Within WC, AuBiW2O8 (I-4, no. 82) is found to have an average volume per atom of 14 Å³ per atom.

Within PET-OMat-S (machine-learned potential), TaPd (P4/nmm, no. 129) is found to have an average volume per atom of 17 Å³ per atom.

Within rVV10, ErHAt2 (P63/mmc) is found to have an average volume per atom of 29 Å³ per atom.

Sn2HfSiO8 (Cmmm, no. 65) was studied in LDA, where its average volume per atom equals 11 Å³ per atom.